Simulation summary

orthorhombic InHf (Cmcm, orthorhombic), no spin / r2SCAN / density 11.11 g/cm³ / cohesive energy 4.58 eV/atom / states at Fermi level 0.593 per eV per atom
monoclinic VNdTlN3 (P21/c, monoclinic), no spin / r2SCAN / volume 15.7 Å³ per atom
tetragonal PtHf4Si5 (P4/m, tetragonal) / r2SCAN / volume 16.3 Å³ per atom
Ta4Ge (P2) / r2SCAN / density 15.08 g/cm³ / energy above competing phases 59 meV/atom / cohesive energy 7.35 eV/atom / states at Fermi level 0.65 per eV per atom
FePt2Cr2Te4 (P3m1) / r2SCAN / formation energy -0.28 eV per atom
tetragonal Co4Ge5 (P-4c2, tetragonal) / r2SCAN / volume 13.7 Å³ per atom
hexagonal BiCuCa (P63/mmc, hexagonal) / r2SCAN / energy given off on taking up N2 0.90 eV per molecule / mass that the first step takes up as N2 1.5 %
rhombohedral H2Si2CO3 (R3m, rhombohedral) / r2SCAN+rVV10 / formation energy -1.80 eV per atom
ScGaHfO5 (Pnnm) / r2SCAN / volume 14.6 Å³ per atom
tetragonal Sn2FeSb (I41/acd, tetragonal) / r2SCAN / density 7.42 g/cm³ / energy above competing phases 184 meV/atom / cohesive energy 3.26 eV/atom / states at Fermi level 0.51 per eV per atom
triclinic TaBi3O8 (P-1, triclinic) / G0W0 from r2SCAN (with r2SCAN's spin-orbit coupling added) / theoretical least direct gap by G0W0 with spin-orbit coupling 2.71 eV / theoretical excess of the least direct gap over the band gap by G0W0 with spin-orbit coupling 0.21 eV
cubic ReTa (Pm-3m, cubic) / r2SCAN / magnetic moment 0.00 μB per atom